First-principles data

Task: estimate the r2SCAN meta-GGA result for the (311) surface of NbRuB [Pmma].
Answer: adsorption energy of H2O by r2SCAN -1.08 eV, adsorption energy of NH3 by r2SCAN -1.46 eV and adsorption energy of H2O less that of NH3 by r2SCAN 0.375 eV

Q: What does r2SCAN meta-GGA give for Li3Ag7Sn2 [Fmmm, no. 69]?
A: The adsorption energy of H2O by r2SCAN is -0.67 eV, the adsorption energy of NH3 by r2SCAN is -0.79 eV and the adsorption energy of H2O less that of NH3 by r2SCAN is 0.115 eV.

Task: estimate the r2SCAN meta-GGA result for a (010)-oriented Ti5NbO12 surface [C2/m, no. 12].
Answer: adsorption energy of H2O by r2SCAN -0.96 eV

Task: estimate the r2SCAN meta-GGA result for the (110) surface of Heusler Ni2MnSn [Fm-3m].
Answer: adsorption energy of H2O by r2SCAN -0.56 eV, adsorption energy of NH3 by r2SCAN -0.82 eV and adsorption energy of H2O less that of NH3 by r2SCAN 0.255 eV

Q: What does r2SCAN meta-GGA give for ScCu2Si2 [I4/mmm]?
A: The adsorption energy of H2O by r2SCAN is -0.78 eV, the adsorption energy of NH3 by r2SCAN is -1.04 eV and the adsorption energy of H2O less that of NH3 by r2SCAN is 0.255 eV.

Q: What does r2SCAN meta-GGA give for Tm2Cu2Pb [Cmmm]?
A: The adsorption energy of H2O by r2SCAN is -0.98 eV, the adsorption energy of NH3 by r2SCAN is -1.01 eV and the adsorption energy of H2O less that of NH3 by r2SCAN is 0.026 eV.

Task: estimate the r2SCAN meta-GGA result for the (103) surface of SrAg2Al5 [Immm].
Answer: adsorption energy of H2O by r2SCAN -0.68 eV, adsorption energy of NH3 by r2SCAN -0.77 eV and adsorption energy of H2O less that of NH3 by r2SCAN 0.093 eV

Q: What does r2SCAN meta-GGA give for a (111)-oriented LaBiSe surface [P4/nmm, no. 129]?
A: The adsorption energy of H2O by r2SCAN is -0.87 eV.

Q: What does r2SCAN meta-GGA give for W2Si [Fddd]?
A: The adsorption energy of H2O by r2SCAN is -1.07 eV, the adsorption energy of NH3 by r2SCAN is -1.58 eV and the adsorption energy of H2O less that of NH3 by r2SCAN is 0.503 eV.

Task: estimate the r2SCAN meta-GGA result for a (110)-oriented TaW surface [Fd-3m, no. 227].
Answer: adsorption energy of H2O by r2SCAN -0.78 eV, adsorption energy of NH3 by r2SCAN -1.12 eV and adsorption energy of H2O less that of NH3 by r2SCAN 0.345 eV

Task: estimate the r2SCAN meta-GGA result for a (01-12)-oriented rhombohedral LaNiO3 surface (slab: large).
Answer: adsorption energy of H2O by r2SCAN -0.94 eV, adsorption energy of NH3 by r2SCAN -1.42 eV and adsorption energy of H2O less that of NH3 by r2SCAN 0.486 eV

Task: estimate the r2SCAN meta-GGA result for a (001)-oriented Cu4MnTe4 surface [C2/m, no. 12] (slab: large).
Answer: adsorption energy of H2O by r2SCAN -0.10 eV, adsorption energy of NH3 by r2SCAN -0.09 eV and adsorption energy of H2O less that of NH3 by r2SCAN -0.008 eV

Task: estimate the r2SCAN meta-GGA result for the (001) surface of Ni2O(PO4) [I41/amd].
Answer: adsorption energy of H2O by r2SCAN -1.11 eV, adsorption energy of NH3 by r2SCAN -1.36 eV and adsorption energy of H2O less that of NH3 by r2SCAN 0.259 eV

Task: estimate the r2SCAN meta-GGA result for a (010)-oriented Ni3RhGe4 surface [Pm, no. 6] (slab: large).
Answer: adsorption energy of H2O by r2SCAN -0.44 eV, adsorption energy of NH3 by r2SCAN -0.79 eV and adsorption energy of H2O less that of NH3 by r2SCAN 0.35 eV

Q: What does r2SCAN meta-GGA give for a (10-10)-oriented CaCu5-type ThCo5 surface?
A: The adsorption energy of H2O by r2SCAN is -0.80 eV, the adsorption energy of NH3 by r2SCAN is -0.80 eV and the adsorption energy of H2O less that of NH3 by r2SCAN is -0.005 eV.

Q: What does r2SCAN meta-GGA give for a (010)-oriented Ni2PtB surface [Pnma, no. 62] (slab: large)?
A: The adsorption energy of H2O by r2SCAN is -0.81 eV, the adsorption energy of NH3 by r2SCAN is -1.18 eV and the adsorption energy of H2O less that of NH3 by r2SCAN is 0.375 eV.

Q: What does r2SCAN meta-GGA give for a (110)-oriented B2 YCu surface?
A: The adsorption energy of H2O by r2SCAN is -0.99 eV, the adsorption energy of NH3 by r2SCAN is -0.95 eV and the adsorption energy of H2O less that of NH3 by r2SCAN is -0.044 eV.

Q: What does r2SCAN meta-GGA give for the (0001) surface of MoRu7 [P-6m2]?
A: The adsorption energy of H2O by r2SCAN is -0.72 eV, the adsorption energy of NH3 by r2SCAN is -1.12 eV and the adsorption energy of H2O less that of NH3 by r2SCAN is 0.395 eV.

Q: What does r2SCAN meta-GGA give for a (110)-oriented L21 Co2VAl surface?
A: The adsorption energy of H2O by r2SCAN is -0.82 eV, the adsorption energy of NH3 by r2SCAN is -1.17 eV and the adsorption energy of H2O less that of NH3 by r2SCAN is 0.354 eV.

Q: What does r2SCAN meta-GGA give for a (112)-oriented alpha-WB surface [I41/amd, no. 141]?
A: The adsorption energy of H2O by r2SCAN is -0.80 eV, the adsorption energy of NH3 by r2SCAN is -1.32 eV and the adsorption energy of H2O less that of NH3 by r2SCAN is 0.512 eV.

Q: What does r2SCAN meta-GGA give for PrIrSn2 [Immm]?
A: The adsorption energy of H2O by r2SCAN is -0.87 eV, the adsorption energy of NH3 by r2SCAN is -0.99 eV and the adsorption energy of H2O less that of NH3 by r2SCAN is 0.121 eV.

Task: estimate the r2SCAN meta-GGA result for a (001)-oriented Mo3Al2Si4 surface [C2, no. 5].
Answer: adsorption energy of H2O by r2SCAN -0.73 eV, adsorption energy of NH3 by r2SCAN -1.15 eV and adsorption energy of H2O less that of NH3 by r2SCAN 0.417 eV

Task: estimate the r2SCAN meta-GGA result for a (001)-oriented Cu7Ag2 surface [I4/mmm, no. 139].
Answer: adsorption energy of H2O by r2SCAN -0.25 eV, adsorption energy of NH3 by r2SCAN -0.36 eV and adsorption energy of H2O less that of NH3 by r2SCAN 0.113 eV

Q: What does r2SCAN meta-GGA give for a (0001)-oriented hR24-WB3 surface [R-3m, no. 166]?
A: The adsorption energy of H2O by r2SCAN is -1.10 eV.